rev-vdW-DF2 run on reaction RhCp(CO)2* → RhCp(CO)* + CO* on Rh(111) precovered with 7.6 CO per nm², slab area 1.57 × 10⁻¹⁴ cm² per cell finished: Rh-C distance in the transition state (breaking bond) = 2.53 Å, magnitude of the transition state's imaginary frequency (rigid slab) = 84 cm-1, net Bader charge on the adsorbate in the transition state = 0.34 e, zero-point correction to the forward barrier = 0.00 eV